First-principles data

low-density a-InGaZnO4 (ρ = 4.75 g/cm³), O atom (bonded to 2 In and 2 Zn; 2.73 Å from the defect) at an O vacancy holding two H (charge +2; as one H on metal and a hydroxyl; the missing O was bonded to 1 In and 3 Zn; nearest metals Zn at 1.9 Å, In at 1.9 Å, Zn at 2.0 Å, Zn at 3.1 Å and Zn at 3.2 Å)
functional: HSE06 on r2SCAN geometries
remark: such values missed their lab check; a learned potential made the glass
¹⁷O quadrupole coupling constant (C_Q): 2.53 MHz

OH-terminated amorphous SiO2 (4.1 OH nm⁻²), bis(ethylcyclopentadienyl)ruthenium adsorbed on a full inhibitor layer of 1,3-diisopropylimidazol-2-ylidene (bound by IiPr + H* → C9H17N2*; 0.7 per nm²), in-plane cell area 1.45 nm²
functional: transition-state theory on r2SCAN+rVV10
remark: not checked against measurements; one patch of a glass that a learned potential made; the slab has a lower form; with estimated vibrations
Arrhenius activation energy Ea,des for desorption of the intact molecule, T = 250 °C: 0.80 eV
log10 of the frequency factor for molecular desorption in s⁻¹ at 250 °C: 18.2
common logarithm of k_des in s⁻¹ for the molecularly adsorbed species leaving intact at 150 °C: 8.6
common logarithm of k_des in s⁻¹ for the molecularly adsorbed species leaving intact at 250 °C: 10.5
common logarithm of k_des in s⁻¹ for the molecularly adsorbed species leaving intact at 350 °C: 11.7